Calculated properties

| compound | space group | theory | result |
|---|---|---|---|
| ScRhNiLi | F-43m | HSEsol | calculated VBM–CBM gap 0.00 eV |
| LaInSi | P63/mmc | DFT-PBEsol | density 6.402 g/cc; mean NN distance 2.825 angstrom; lattice constant a 4.449 angstrom; unit-cell parameter c 8.529 angstrom; average In-site bond length (3 nearest neighbors) 2.569 angstrom |